Simulation summary

rev-vdW-DF2 predicts that AlCl₃* on Al/Co-terminated CoAl(110) precovered with 3.3 CH₂CHCH₂/nm² (0.91 nm² of surface per periodic cell) has a shortest Al-Co distance (adsorbate Al, surface Co) of 2.35 angstrom, a minimum Al-Al bond length between adsorbate and surface of 3.11 angstrom, a shortest Cl-Co distance (adsorbate Cl, surface Co) of 2.35 angstrom and a length of the longest Al-Cl bond within the adsorbed species of 2.30 angstrom.
ωB97M-V/C-PCM//B3LYP-D4 predicts that the aqueous cleavage of the Si-H bond of Si(OH)-H on an edge of a ten-atom cage cut from silicon and capped with H, as on a (100) face (a cluster model of silicon) by HF with H3O⁺ (3 additional explicit water molecules, 1 M preassociated etchant, alternative associative pathway, not the lowest path found) (remark: this method missed its lab check) has a free energy of activation ΔG<sub>act</sub> (25 °C, max. rise from reactants or any prior minimum) of 95.4 kJ mol⁻¹.
transition-state theory on RPBE//r2SCAN+rVV10 predicts that the etch step *Ti + *Br → TiBr(g) (the Ti is an adatom, and takes Br from the terrace) on Ti(0001) with 0.8 Br per nm² on its terrace (1.19 nm² cell) (remark: not checked against measurements; its electronic state is in doubt; r2SCAN+rVV10's magnetism here may be an artefact; the products lie above the transition state; the saddle may be that of another motion) has a log10 of the rate constant of the barrier-crossing step at 25 °C, with k in s⁻¹ of 10.0, a log10 of the rate constant of the barrier-crossing step at 250 °C, with k in s⁻¹ of 11.0 and a log10 of the rate constant of the barrier-crossing step at 600 °C, with k in s⁻¹ of 11.5.
LAK with a full core hole on r2SCAN geometries gives an O atom (neighbours Zn at 1.96 Å (which has 4 O), Zn at 2.00 Å (5 O), In at 2.10 Å (5 O), In at 2.47 Å (6 O)) in a-In-Zn-O (cation ratio In:Zn = 1:3) (defect-free quenched configuration #7, spectral broadening 1 eV, measured ZnO peak used as the energy calibration standard) (remark: such values missed their lab check; a learned potential made the glass) an O K-edge XANES onset energy at σ = 0.25 Mb of 531.76 eV, a centroid energy of the O K-edge absorption spectrum between 528 and 548 eV of 538.24 eV, a position of the 1st of 3 absorption peaks at the O K edge of 534.0 eV, an O K-edge photoabsorption peak location (no. 2 of 3) of 537.2 eV and an O K-edge XAS peak energy E<sub>peak</sub> (3rd of 3) of 543.8 eV.
a mean-field microkinetic model on optB88-vdW//rev-vdW-DF2 (worse than guessing on published processes) gives thermal ALD of Ir on Ir(100) from IrF6, then SiH4 (doses: 10 Pa for 2 s then 100 Pa for 10 s, with 5 s purges) (remark: this model missed its lab check; some by-products' volatility is assumed; no growth of Ir, with solid Ir4Si5 favoured; that may be false, as this functional puts deposition too far uphill) a net GPC (Ir, 100 °C) of 0.00 atoms/nm².
ωB97M-V//ωB97X-D3(BJ) gives an intermediate of the gas-phase ligand exchange MoCp2Cl2 + AlH3 → MoHCpCl2 + AlH2Cp (singlet, with both the old and the new bonds) (remark: not checked against measurements) a H − H(separated reactants) at 298 K of 6.5 kJ mol⁻¹.
r2SCAN+rVV10 gives the reaction Si-O + HF → Si-F + H-O of one molecule with one Si-O bond in a-CaMgSi<sub>2</sub>O<sub>6</sub> (initial adsorbate-free structure, one representative bond, r = 1.65 Å, attacked atom Si (neighbors O ×4), leaving atom O (neighbors Si ×2, bond angle 121°)) (remark: a learned potential made the glass) a QTAIM charge of the attacked Si center of 3.23 e and a q<sub>Bader</sub>(leaving O) of -1.66 e.
r²SCAN gives an O atom (bonded to 2 Ga and 2 Zn; 2.36 Å from the defect) at an O vacancy (charge +2; the missing O was bonded to 1 Ga and 2 Zn; nearest metals Zn at 1.9 Å, Ga at 2.4 Å, Zn at 2.4 Å, Ga at 2.7 Å and Zn at 2.8 Å) in a-Ga-Zn-O (cation ratio Ga:Zn = 1:1) (remark: such values missed their lab check; a learned potential made the glass) a ¹⁷O quadrupolar coupling constant C_Q of -2.86 MHz and an asymmetry η<sub>Q</sub> of the quadrupole coupling tensor of 0.53.
G0W0 from r2SCAN + r2SCAN relaxation energies predicts that a beryllium atom occupying a gallium lattice site (BeGa) in α-Ga<sub>2</sub>O<sub>3</sub> (remark: may be too deep; the host's gap may be too narrow; the carriers probably lie mostly on the host's atoms; not converged with the cell's size; not checked against measurements) has an E(+1/+2) - E<sub>VBM</sub> of 0.57 eV and an E(−1/+1) - E<sub>VBM</sub> of 1.30 eV.
PBEsol + harmonic transition-state theory on rescaled r2SCAN geometries and vibrations predicts that C<sub>i</sub> diffusion in TaN (space group P-62m, #189) (C on the N site with that atom kicked out in the ground state, along the fastest diffusion direction, [001]) (remark: not checked against measurements; the lowest interstitial has a host atom off its site, which may take a high barrier to reach; in the undisturbed crystal it would dissolve less, bind to vacancies much more strongly and perhaps move faster; one saddle of the network is mostly a move of host atoms, with an assumed prefactor; a lower path may have been missed; most of the impurity would be trapped at vacancies, so a measured diffusivity would be lower; reaching this path from the most stable site may cost more) has a log10 diffusivity (m²/s, T = 100 °C) of -68.6, a log10 diffusivity (m²/s, T = 400 °C) of -41.3, a log10 diffusivity (m²/s, T = 800 °C) of -28.6, an apparent activation energy of the diffusion coefficient at 400 °C of 4.53 eV and a log10 of the diffusion pre-exponential factor D<sub>0</sub> (m²/s) at 400 °C of -7.4.
r²SCAN predicts that a silicon atom occupying a zirconium lattice site adjacent to a carbon atom occupying an oxygen lattice site (SiZr–CO) in m-ZrO<sub>2</sub> (charge -2, at a 4-fold site of O, C1 symmetry, local vibrational mode: the 2nd highest of 2) (remark: the structure may be metastable in r2SCAN; may lie within the host's longitudinal optical band) has a mode kinetic energy fraction on O at 1.66 Å from the defect's Si of 0.49, a mode kinetic energy fraction on the defect C of 0.27, a mode kinetic energy fraction on the defect Si of 0.13 and a mode kinetic energy fraction on O at 1.68 Å from the defect's Si of 0.03.
RPBE ΔSCF on r2SCAN+rVV10 geometries predicts that a surface Co atom (bonded to 9 Co, and to N and C of the adsorbate; 0.2 Å above the adsorbate-free surface's top heavy atom) beside the adsorbed product of the step NMe2* → MeN=CH2* + H* (earlier: NMe2 is adsorbed alone) on pristine Co(0001) (coverage = 1.19/nm2) (remark: its lab check passed, but had no case like this; its calibration, in a metal, may not carry over; the product may have lower forms; about the mean of a spin-split line) has an E<sub>B</sub>(Co 2p3/2) (E<sub>F</sub> = 0, calibrated to one experimental line) of 778.35 eV.
HISS gives a nickel atom occupying an yttrium lattice site (NiY) in cubic Y<sub>2</sub>O<sub>3</sub> (space group Ia-3, #206) (on Y bonded to 6 O at 2.28 Å on average, magnetization 0 μB per cell at charge +1 and 1 μB per cell at charge 0) (remark: a lower electronic state was found; such barriers missed their lab check, and real ones can be far lower) a nonradiative electron capture barrier in the Marcus approximation, charge state +1 before capture of 2.06 eV.
optB88-vdW//rev-vdW-DF2 predicts that RuO4 adsorbed on Ru/Si-terminated CsCl-type RuSi(110) precovered with 16.5 Ru per nm² (supercell area of 0.97 nm²) (remark: the same calculation in rev-vdW-DF2 missed its lab check on clean surfaces; the surface itself rearranges; it may split as it lands) has an adsorption energy E<sub>ads</sub> (negative = bound) of -6.98 eV and a shift in adsorption energy vs. the clean surface (positive if weaker) of -1.73 eV.
rev-vdW-DF2//r2SCAN+rVV10 gives the etch step CH2F2(g) → CH2F (on 1 N) + F (on 1 Si), with the surface's N-Si parted (CH2F2 breaking its C-F bond) on bare β-Si3N4(10-10) (1.32 nm² cell) (remark: not checked against measurements) a forward barrier from the starting geometry of the path of 0.01 eV, a transition-state energy relative to the separated reactants of -0.85 eV and a reverse activation barrier of 3.78 eV.
HSE06 predicts that a sulfur atom occupying a nitrogen lattice site adjacent to a lithium atom occupying a gallium lattice site (SN–LiGa) in wurtzite GaN (charge +1, spin 1, about Cs symmetry, nucleus: N with 3 Ga at 1.94 to 1.98 Å and 1 Li at 2.12 Å, with the most spin, mean of 2 alike) has an isotropic hyperfine parameter A<sub>iso</sub> of ¹⁴N of 13.4 MHz, a nitrogen-14 anisotropic hyperfine parameter (A∥ − a)/2 of 18.0 MHz, a quadrupolar coupling constant C<sub>Q</sub> for nitrogen-14 of 4.31 MHz, an asymmetry of the EFG tensor of 0.05, a spin-up minus spin-down electron count in the atom's Voronoi cell of 0.766 electrons and a net s-electron spin within the atom's projector augmented-wave sphere of 0.019 electrons.